Relaxed structures from a DFT study of perovskite BaZrO3 with 1 Y for Zr and 1 Ta for Zr in 8 formula units; lowest arrangement found, stress-free

They can include metastable forms, forms that only their symmetry keeps from distorting, and reference structures, such as a clean host or a free molecule. Many lattices were held, and may come from another functional. Learned potentials proposed many of the starting structures, and made any amorphous part.

A crystal, started in the perovskite structure (Ba8TaYZr6O24), relaxed in PBEsol with the lattice free:
{"group": "P4/m", "cell": {"a": 8.344, "c": 8.411}, "sites": [["Ba", "8l", 0.2497, 0.2517, 0.2489], ["O", "2g", 0, 0, 0.267], ["O", "2h", 0.5, 0.5, 0.2505], ["O", "4i", 0, 0.5, 0.2526], ["O", "4j", 0.0427, 0.259, 0], ["O", "4j", 0.2513, 0.5374, 0], ["O", "4k", 0.014, 0.7576, 0.5], ["O", "4k", 0.2492, 0.4843, 0.5], ["Ta", "1b", 0, 0, 0.5], ["Y", "1a", 0, 0, 0], ["Zr", "1c", 0.5, 0.5, 0], ["Zr", "1d", 0.5, 0.5, 0.5], ["Zr", "2e", 0, 0.5, 0], ["Zr", "2f", 0, 0.5, 0.5]]}

A crystal, started in the perovskite structure (Ba8TaYZr6O24), relaxed in r2SCAN+rVV10 with the lattice free:
{"group": "P4/m", "cell": {"a": 8.381, "c": 8.428}, "sites": [["Ba", "8l", 0.2497, 0.2511, 0.2485], ["O", "2g", 0, 0, 0.2678], ["O", "2h", 0.5, 0.5, 0.2507], ["O", "4i", 0, 0.5, 0.2529], ["O", "4j", 0.0347, 0.259, 0], ["O", "4j", 0.2513, 0.5305, 0], ["O", "4k", 0.0092, 0.7582, 0.5], ["O", "4k", 0.2491, 0.4897, 0.5], ["Ta", "1b", 0, 0, 0.5], ["Y", "1a", 0, 0, 0], ["Zr", "1c", 0.5, 0.5, 0], ["Zr", "1d", 0.5, 0.5, 0.5], ["Zr", "2e", 0, 0.5, 0], ["Zr", "2f", 0, 0.5, 0.5]]}

A crystal, started in the perovskite structure (Ba8TaYZr6O24), relaxed in LDA with the lattice free:
{"group": "P4/m", "cell": {"a": 8.274, "c": 8.354}, "sites": [["Ba", "8l", 0.2497, 0.2515, 0.2492], ["O", "2g", 0, 0, 0.2665], ["O", "2h", 0.5, 0.5, 0.2504], ["O", "4i", 0, 0.5, 0.2524], ["O", "4j", 0.0458, 0.2589, 0], ["O", "4j", 0.2512, 0.5399, 0], ["O", "4k", 0.0162, 0.7574, 0.5], ["O", "4k", 0.2492, 0.4816, 0.5], ["Ta", "1b", 0, 0, 0.5], ["Y", "1a", 0, 0, 0], ["Zr", "1c", 0.5, 0.5, 0], ["Zr", "1d", 0.5, 0.5, 0.5], ["Zr", "2e", 0, 0.5, 0], ["Zr", "2f", 0, 0.5, 0.5]]}

A crystal, started in the perovskite structure (Ba8TaYZr6O24), loosely relaxed in PBEsol with the lattice free:
{"group": "C2/m", "cell": {"a": 11.867, "b": 11.832, "c": 8.344, "beta": 90.03}, "sites": [["Ba", "4i", 0.249, 0.5, 0.7478], ["Ba", "4i", 0.2494, 0, 0.7506], ["Ba", "8j", 0.0004, 0.2468, 0.7493], ["O", "4i", 0.0085, 0.5, 0.2414], ["O", "4i", 0.0307, 0, 0.2597], ["O", "8j", 0.1198, 0.3803, 0.9915], ["O", "8j", 0.1243, 0.3759, 0.5096], ["O", "8j", 0.1255, 0.1262, 0.5285], ["O", "8j", 0.13, 0.1306, 0.9668], ["O", "8j", 0.2311, 0.2398, 0.2502], ["Ta", "2b", 0, 0.5, 0], ["Y", "2a", 0, 0, 0], ["Zr", "2c", 0, 0, 0.5], ["Zr", "2d", 0, 0.5, 0.5], ["Zr", "4e", 0.25, 0.25, 0], ["Zr", "4f", 0.25, 0.25, 0.5]]}
